First-principles data

| crystal | theory | remark | result |
|---|---|---|---|
| 1L-WSSe/1L-W0.75Mo0.25S2 | r²SCAN+rVV10 | - | E_bind 18.0 meV Å⁻²; interfacial distance 3.47 Å; interfacial dipole -0.0648 eV |
| hexagonal InGaO3(0001)/trigonal MgI2(0001) interface | r²SCAN+rVV10 with HSE06 band edges | - | valence band lineup (InGaO3 measured from MgI2) -3.38 eV; conduction band lineup (InGaO3 measured from MgI2) -4.22 eV |
| face-centered cubic Rh(100)/cubic TiCoSb(100) | r²SCAN+rVV10 with HSE06 band edges | this method failed a lab check: a barrier's change between two metals on one substrate | electron Schottky barrier 0.712 eV; hole Schottky barrier 0.688 eV |
| trigonal Ti6O(0001)/hexagonal MoSe2(0001) | r²SCAN+rVV10 with HSE06 band edges | this method failed a lab check: a barrier's change between two metals on one substrate | electron Schottky barrier 0.577 eV; hole Schottky barrier 0.824 eV |
| rhombohedral RbTbSe2(10-14)/hexagonal MnTe(10-12) | r²SCAN+rVV10 | - | work of separation 0.691 J/m²; shortest interfacial contact distance 2.66 Å; interfacial dipole -1.21 eV |
| P-3m1 MgO2H2(0001) on P3221 SiO2(10-10) | r²SCAN+rVV10 with HSE06 band edges | - | valence band lineup (MgO2H2 measured from SiO2) -0.105 eV; conduction band lineup (MgO2H2 measured from SiO2) -1.43 eV |
| face-centered cubic Pt(110)/orthorhombic RuB2(110) | r²SCAN+rVV10 | - | work of separation 4.33 J/m²; shortest interfacial contact distance 2.10 Å; CPD 0.0119 eV |
| face-centered cubic Rh(110)/orthorhombic ZnSiN2(010) | r²SCAN+rVV10 | - | shortest interfacial contact distance 2.02 Å; interfacial dipole -0.415 eV |
| 1L-ZrNI/1L-W0.75Mo0.25Se2 | r²SCAN+rVV10 with HSE06 band edges | this method failed a lab check: barrier for holes | valence band lineup (W0.75Mo0.25Se2 measured from ZrNI) 0.0570 eV |
| cubic strontium titanate | r²SCAN+rVV10 | - | work of adhesion to Ag(111) (r2SCAN+rVV10) 0.65 J/m²; Ag(111) interface energy σ_int from r2SCAN+rVV10 2.01 J/m²; r2SCAN+rVV10 wetting ratio with Ag(111) 0.27 |
| Cu3Au-type HfIr3(111)/cubic Ar(111) | r²SCAN+rVV10 | this method failed a lab check: work of separation | work of separation 0.205 J/m² |
| monolayer PdSe2 on TaN(100) | r²SCAN+rVV10 with HSE06 band edges | the sheet didn't stay whole; this method failed a lab check: a barrier's change between two contacts, against spectra | electron Schottky barrier 0.866 eV; hole Schottky barrier 1.38 eV |
| orthorhombic Bi2O2S(021)/monoclinic Zn3Mo2O9(001) | r²SCAN+rVV10 | - | work of separation 0.741 J/m²; shortest interfacial contact distance 1.97 Å; interfacial dipole -0.739 eV |
| monoclinic Ni3Sn4(20-1)/hexagonal ZrB2(10-11) | r²SCAN+rVV10 | - | work of separation 2.68 J/m²; shortest interfacial contact distance 1.98 Å; CPD 0.254 eV |
| P-31m Ta2N(10-10) on Fm-3m Co(110) | r²SCAN+rVV10 | - | work of separation 3.99 J/m²; shortest interfacial contact distance 1.93 Å; CPD -0.325 eV |
| α-Ge3N4(10-10)/tetragonal CuInSe2(110) | r²SCAN+rVV10 | - | work of separation 1.41 J/m²; shortest interfacial contact distance 1.85 Å; interfacial dipole 0.361 eV |